Simulation summary

Q: What does DFT-r2SCAN give for tetragonal ordered Mg2In2.5Al0.5 (P4/m)?
A: The plasma frequency is 7.80 eV, the rms Fermi velocity is 11.8 ×10⁵ m/s and the resistivity times mean free path is 10.1 ×10⁻¹⁶ Ω m².

Q: What does r2SCAN+rVV10 shifted to the HSE06 gap give for trigonal RbKPaCl6 (P-31c)?
A: The refractive index at 589 nm (across c) is 1.60 and the refractive index at 589 nm (along c) is 1.58.